HSE06 with 15% exact exchange predicts that FeO [P4$_{2}$/mmc] (share: 15) has a HSE06 band gap with 15% exact exchange of 0.39 eV.

HSE06 with 15% exact exchange gives TaRhSn [F-43m] (share: 15) a HSE06 band gap with 15% exact exchange of 1.40 eV.